DFT results

formula; case; theory; remark; result
gaseous Be(OH); name: hydroxoberyllium; PBE0-D3(BJ)//ωB97X-D3(BJ); not checked against measurements; "vertical ionization energy 8.52 eV; ionization energy (adiabatic) 8.34 eV; vertical electron affinity EA_v 0.63 eV; adiabatic electron affinity 0.70 eV; vertical electron detachment energy of the anion 0.79 eV"
gaseous BH(NH3); name: amminehydridoboron; B2GP-PLYP-D3(BJ)//ωB97X-D3(BJ); "not checked against measurements; a ground state's spin is unsure"; "vertical ionization energy 6.39 eV; ionization energy (adiabatic) 6.02 eV"
gaseous Si(NEt2)(OMe)2; name: (diethylamido)dimethoxosilicon; ωB97M-V//ωB97X-D3(BJ); not checked against measurements; "vertical ionization energy 6.95 eV; ionization energy (adiabatic) 5.39 eV; vertical electron affinity EA_v 0.45 eV; adiabatic electron affinity 1.43 eV; vertical electron detachment energy of the anion 2.20 eV"
gaseous InH(OMe)2; name: hydridodimethoxoindium; ωB97M-V//ωB97X-D3(BJ); not checked against measurements; "vertical ionization energy 9.63 eV; adiabatic ionization potential with rearrangement of the cation 8.24 eV; adiabatic electron affinity 1.00 eV; vertical electron detachment energy of the anion 2.00 eV"
gaseous Zr(MeCp)2(OMe); name: methoxobis(methylcyclopentadienyl)zirconium; r2SCAN-D4//ωB97X-D3(BJ); not checked against measurements; "vertical ionization energy 5.51 eV; ionization energy (adiabatic) 5.47 eV"
gaseous InCl(OH); name: chloro(hydroxo)indium; r2SCAN-D4//ωB97X-D3(BJ); not checked against measurements; "vertical ionization energy 8.92 eV; ionization energy (adiabatic) 8.04 eV; vertical electron affinity EA_v 2.18 eV; adiabatic electron affinity 2.81 eV; vertical electron detachment energy of the anion 3.21 eV"
gaseous GeCl2(thf); name: dichloro(tetrahydrofuran)germanium; r2SCAN-D4//ωB97X-D3(BJ); not checked against measurements; "vertical ionization energy 8.97 eV; ionization energy (adiabatic) 8.26 eV; EA (adiabatic, anion made up of loosely associated fragments) 1.04 eV; VDE of the anionic complex of weakly interacting fragments 1.97 eV"
gaseous GaH(OMe); name: hydrido(methoxo)gallium; r2SCAN-D4//ωB97X-D3(BJ); not checked against measurements; "vertical ionization energy 8.19 eV; ionization energy (adiabatic) 7.22 eV; vertical electron affinity EA_v 0.95 eV; adiabatic electron affinity 1.41 eV; vertical electron detachment energy of the anion 1.79 eV"
gaseous MnO3Cl; name: chlorotrioxomanganese; PBE0-D3(BJ)//ωB97X-D3(BJ); "not checked against measurements; the double hybrid and the other functionals disagree"; "vertical ionization energy 12.03 eV; adiabatic ionization potential with rearrangement of the cation 10.59 eV; vertical electron affinity EA_v 3.64 eV; adiabatic electron affinity 3.94 eV"
gaseous CClBr3; name: tribromochloromethane; CCSD(T)//ωB97X-D3(BJ); -; vertical ionization energy 10.43 eV
gaseous SnCp(OH); name: (cyclopentadienyl)(hydroxo)tin; ωB97M-V//ωB97X-D3(BJ); not checked against measurements; "vertical ionization energy 8.54 eV; ionization energy (adiabatic) 8.00 eV; vertical electron affinity EA_v 0.03 eV; EA_ad (rearranged anion structure) 0.52 eV; vertical detachment energy of the rearranged negative ion 1.28 eV"
gaseous NEtMe; name: ethylmethylaminyl radical; CCSD(T)//ωB97X-D3(BJ); "not checked against measurements; spin-contaminated"; vertical ionization energy 9.49 eV
gaseous NiCl2(OMe2); name: dichloro(dimethyl ether)nickel; B2GP-PLYP-D3(BJ)//ωB97X-D3(BJ); "not checked against measurements; an electronic state is unsure"; vertical ionization energy 10.45 eV
gaseous W(CO)2(NH3); name: amminedicarbonyltungsten; ωB97M-V//ωB97X-D3(BJ); not checked against measurements; "vertical ionization energy 6.50 eV; ionization energy (adiabatic) 6.23 eV; adiabatic electron affinity 0.67 eV; vertical electron detachment energy of the anion 1.03 eV"
gaseous Mo(OH)2; name: dihydroxomolybdenum; CCSD(T)//ωB97X-D3(BJ); not checked against measurements; "vertical ionization energy 7.98 eV; ionization energy (adiabatic) 7.02 eV; vertical electron affinity EA_v 0.70 eV; adiabatic electron affinity 0.87 eV; vertical electron detachment energy of the anion 0.92 eV"
gaseous CuF(OH); name: fluoro(hydroxo)copper; PBE0-D3(BJ)//ωB97X-D3(BJ); not checked against measurements; vertical ionization energy 11.22 eV
gaseous Ti(allyl)Cl3; name: (allyl)trichlorotitanium; ωB97M-V//ωB97X-D3(BJ); not checked against measurements; "vertical ionization energy 9.24 eV; adiabatic ionization potential with rearrangement of the cation 8.49 eV; vertical electron affinity EA_v 2.16 eV; adiabatic electron affinity 2.64 eV; vertical electron detachment energy of the anion 2.98 eV"
gaseous VCl3(SMe); name: trichloro(methanethiolato)vanadium; PBE0-D3(BJ)//ωB97X-D3(BJ); not checked against measurements; "vertical ionization energy 8.88 eV; ionization energy (adiabatic) 8.73 eV; vertical electron affinity EA_v 2.91 eV; adiabatic electron affinity 3.39 eV; vertical electron detachment energy of the anion 3.75 eV"
gaseous Si(nPr); name: propylsilicon; B2GP-PLYP-D3(BJ)//ωB97X-D3(BJ); not checked against measurements; "vertical ionization energy 6.89 eV; ionization energy (adiabatic) 6.66 eV; vertical electron affinity EA_v 0.71 eV; vertical electron detachment energy of the anion 0.86 eV"
gaseous Ga(OSiH3); name: (siloxo)gallium; ωB97M-V//ωB97X-D3(BJ); not checked against measurements; "vertical ionization energy 10.17 eV; ionization energy (adiabatic) 9.71 eV"
gaseous Au(CO); name: carbonylgold; ωB97M-V//ωB97X-D3(BJ); not checked against measurements; "vertical ionization energy 7.68 eV; ionization energy (adiabatic) 7.33 eV; vertical electron affinity EA_v 1.15 eV; adiabatic electron affinity 1.53 eV"
gaseous AlCl2(OSiH3); name: dichloro(siloxo)aluminium; PBE0-D3(BJ)//ωB97X-D3(BJ); not checked against measurements; "vertical ionization energy 10.87 eV; ionization energy (adiabatic) 10.49 eV; adiabatic electron affinity 1.24 eV; vertical electron detachment energy of the anion 2.61 eV"
gaseous LuCl3; name: lutetium trichloride; B2GP-PLYP-D3(BJ)//ωB97X-D3(BJ); not checked against measurements; "vertical ionization energy 11.39 eV; ionization energy (adiabatic) 10.75 eV; vertical electron affinity EA_v 1.39 eV; adiabatic electron affinity 1.55 eV; vertical electron detachment energy of the anion 1.73 eV"
gaseous AlH3(C2H4); name: (ethylene)trihydridoaluminium; CCSD(T)//ωB97X-D3(BJ); not checked against measurements; "vertical ionization energy 10.60 eV; adiabatic ionization potential with rearrangement of the cation 7.77 eV; adiabatic electron affinity 0.71 eV; vertical electron detachment energy of the anion 1.96 eV"